Relaxed structures from a DFT study of CHC(C)CH(O)CC adsorbed on Ir(100)

They can include metastable forms and reference structures, such as a clean host or a free molecule. Learned potentials proposed many of the starting structures, and made any amorphous part.

A slab (C6H2Ir80O), relaxed in rev-vdW-DF2 with the first 48 atoms held:
89
Lattice="10.9144 0 0 0 10.9144 0 0 0 25" pbc="T T F"
Ir 0 0 6
Ir 2.729 0 6
Ir 5.457 0 6
Ir 8.186 0 6
Ir 0 2.729 6
Ir 2.729 2.729 6
Ir 5.457 2.729 6
Ir 8.186 2.729 6
Ir 0 5.457 6
Ir 2.729 5.457 6
Ir 5.457 5.457 6
Ir 8.186 5.457 6
Ir 0 8.186 6
Ir 2.729 8.186 6
Ir 5.457 8.186 6
Ir 8.186 8.186 6
Ir 1.364 1.364 7.929
Ir 4.093 1.364 7.929
Ir 6.822 1.364 7.929
Ir 9.55 1.364 7.929
Ir 1.364 4.093 7.929
Ir 4.093 4.093 7.929
Ir 6.822 4.093 7.929
Ir 9.55 4.093 7.929
Ir 1.364 6.822 7.929
Ir 4.093 6.822 7.929
Ir 6.822 6.822 7.929
Ir 9.55 6.822 7.929
Ir 1.364 9.55 7.929
Ir 4.093 9.55 7.929
Ir 6.822 9.55 7.929
Ir 9.55 9.55 7.929
Ir 0 0 9.859
Ir 2.729 0 9.859
Ir 5.457 0 9.859
Ir 8.186 0 9.859
Ir 0 2.729 9.859
Ir 2.729 2.729 9.859
Ir 5.457 2.729 9.859
Ir 8.186 2.729 9.859
Ir 0 5.457 9.859
Ir 2.729 5.457 9.859
Ir 5.457 5.457 9.859
Ir 8.186 5.457 9.859
Ir 0 8.186 9.859
Ir 2.729 8.186 9.859
Ir 5.457 8.186 9.859
Ir 8.186 8.186 9.859
Ir 9.531 1.35 11.789
Ir 1.335 1.385 11.848
Ir 4.082 1.383 11.809
Ir 6.836 1.391 11.845
Ir 1.364 4.098 11.803
Ir 4.079 4.099 11.838
Ir 6.818 4.092 11.824
Ir 9.548 4.062 11.809
Ir 4.099 6.835 11.806
Ir 6.817 6.842 11.8
Ir 9.559 6.803 11.786
Ir 1.39 6.863 11.789
Ir 9.539 9.539 11.798
Ir 1.365 9.563 11.807
Ir 4.1 9.57 11.797
Ir 6.824 9.556 11.812
Ir 2.74 0.002 13.637
Ir 5.449 0.007 13.632
Ir 5.425 2.728 13.649
Ir 5.467 5.474 13.629
Ir 2.754 8.239 13.624
Ir 5.457 8.209 13.633
Ir 8.17 10.892 13.64
Ir 10.905 10.86 13.629
Ir 8.144 2.722 13.697
Ir 8.129 5.436 13.685
Ir 0.118 5.528 13.677
Ir 8.185 8.168 13.738
Ir 10.892 8.197 13.715
Ir 2.72 2.77 13.771
Ir 2.823 5.554 13.752
Ir 10.816 2.503 13.887
C 9.528 7.041 14.833
C 1.276 3.379 14.911
C 9.503 5.664 15.164
C 1.535 5.747 15.337
O 9.656 3.24 15.5
C 0.743 4.565 15.547
C 10.143 4.507 15.98
H 1.424 6.64 15.96
H 9.94 4.556 17.063

A slab (C6H2Ir80O), relaxed in rev-vdW-DF2 with the first 48 atoms held:
89
Lattice="10.9144 0 0 0 10.9144 0 0 0 25" pbc="T T F"
Ir 0 0 6
Ir 2.729 0 6
Ir 5.457 0 6
Ir 8.186 0 6
Ir 0 2.729 6
Ir 2.729 2.729 6
Ir 5.457 2.729 6
Ir 8.186 2.729 6
Ir 0 5.457 6
Ir 2.729 5.457 6
Ir 5.457 5.457 6
Ir 8.186 5.457 6
Ir 0 8.186 6
Ir 2.729 8.186 6
Ir 5.457 8.186 6
Ir 8.186 8.186 6
Ir 1.364 1.364 7.929
Ir 4.093 1.364 7.929
Ir 6.822 1.364 7.929
Ir 9.55 1.364 7.929
Ir 1.364 4.093 7.929
Ir 4.093 4.093 7.929
Ir 6.822 4.093 7.929
Ir 9.55 4.093 7.929
Ir 1.364 6.822 7.929
Ir 4.093 6.822 7.929
Ir 6.822 6.822 7.929
Ir 9.55 6.822 7.929
Ir 1.364 9.55 7.929
Ir 4.093 9.55 7.929
Ir 6.822 9.55 7.929
Ir 9.55 9.55 7.929
Ir 0 0 9.859
Ir 2.729 0 9.859
Ir 5.457 0 9.859
Ir 8.186 0 9.859
Ir 0 2.729 9.859
Ir 2.729 2.729 9.859
Ir 5.457 2.729 9.859
Ir 8.186 2.729 9.859
Ir 0 5.457 9.859
Ir 2.729 5.457 9.859
Ir 5.457 5.457 9.859
Ir 8.186 5.457 9.859
Ir 0 8.186 9.859
Ir 2.729 8.186 9.859
Ir 5.457 8.186 9.859
Ir 8.186 8.186 9.859
Ir 9.531 1.35 11.787
Ir 1.341 1.397 11.837
Ir 4.089 1.38 11.807
Ir 6.84 1.382 11.843
Ir 1.353 4.11 11.819
Ir 4.072 4.095 11.834
Ir 6.816 4.084 11.815
Ir 9.541 4.067 11.811
Ir 1.39 6.848 11.785
Ir 4.101 6.83 11.801
Ir 6.816 6.829 11.796
Ir 9.564 6.813 11.819
Ir 6.841 9.535 11.833
Ir 9.537 9.536 11.798
Ir 1.375 9.571 11.79
Ir 4.115 9.571 11.793
Ir 2.745 0.004 13.631
Ir 5.453 0.005 13.633
Ir 5.423 2.725 13.648
Ir 5.454 5.466 13.626
Ir 2.763 8.238 13.612
Ir 5.454 8.195 13.635
Ir 0.053 8.25 13.609
Ir 0.002 10.878 13.614
Ir 8.183 10.884 13.645
Ir 8.146 2.705 13.692
Ir 8.108 5.381 13.701
Ir 0.093 5.586 13.74
Ir 2.725 2.769 13.769
Ir 2.8 5.56 13.759
Ir 8.21 8.192 13.81
Ir 10.832 2.519 13.871
C 1.291 3.383 14.914
C 8.949 6.843 15
C 9.51 5.597 15.21
C 1.515 5.753 15.363
O 9.679 3.185 15.516
C 0.744 4.552 15.566
C 10.146 4.447 16.017
H 1.439 6.627 16.017
H 9.954 4.477 17.103
